DFT results

ZrTiSb (#129); GGA-PBEsol; heat of formation -0.7 eV per atom